First-principles data

ωB97M-V/SMD//B3LYP-D4 predicts that the third transition state in the aqueous cleavage of the Si-N bond of Si(NH2)2-NH in the ring Si(NH2)2NH(SiH2NH)2 (a cluster model of silicon nitride) by water (helped by H3PO4) (3 further explicit waters, etchant at 1 mol/L, associative path; at this point: H transfer) has a Si–N(leaving group) Wiberg bond index of 0.62, an IAO charge on the central Si atom of 1.75 e and an IAO atomic charge on the departing N atom of -1.06 e.

ωB97M-V/SMD//B3LYP-D4 predicts that the third transition state in the aqueous cleavage of the Si-N bond of Si(NH2)2F-NHSiH3 (a cluster model of silicon nitride) by OH⁻ with N(CH3)4⁺ (3 further explicit waters, etchant at 1 mol/L, its parts already together, associative path; at this point: Si-N breaks) has a Si–N(leaving group) Wiberg bond index of 0.20, an IAO charge on the central Si atom of 1.82 e and an IAO atomic charge on the departing N atom of -0.97 e.